Calculated properties

With r2SCAN, we obtain for an ordered alloy with C substituting for 1 of 8 Al atoms in AlN (P63mc, No. 186) (hexagonal wurtzite, P3m1-symmetric Al7CN8 cell with no net charge, shear deformation in the (10-10)[-12-10] system, otherwise stress-free) (remark: run without spin, though a magnetic state lies lower at the highest stress) a normal strain ε_n across the shear plane at γ = 1.4% of 0.0 %, a normal strain ε_n across the shear plane at γ = 3.5% of 0.1 %, a normal strain ε_n across the shear plane at γ = 7% of 0.3 %, a normal strain ε_n across the shear plane at γ = 10.5% of 0.8 %, a normal strain ε_n across the shear plane at γ = 14% of 1.3 % and a normal strain ε_n across the shear plane at γ = 17.5% of 1.9 %.
Calculations on an ordered alloy with Ge substituting for 1 of 8 Si atoms in Si (Fd-3m, No. 227) (cell formula Si7Ge, SG P-43m, charge 0, shear plane (111), shear direction [11-2], other σ_ij = 0) with r2SCAN yield a normal strain ε_n across the shear plane at γ = 1.4% of 0.0 %, a normal strain ε_n across the shear plane at γ = 3.5% of 0.0 %, a normal strain ε_n across the shear plane at γ = 7% of 0.1 %, a normal strain ε_n across the shear plane at γ = 10.5% of 0.1 %, a normal strain ε_n across the shear plane at γ = 14% of 0.2 % and a normal strain ε_n across the shear plane at γ = 17.5% of 0.2 %.